Computed values

Calculations on the (011) surface of BaZn2O3 (Immm) with r²SCAN (remark: on (011), O next to Ba, H to Ba and O) yield a dissociation barrier of adsorbed H2O with the functional used in this calculation of 0.01 eV and a transition state energy E_TS of H2O cleavage (this trial's XC functional) of -1.01 eV.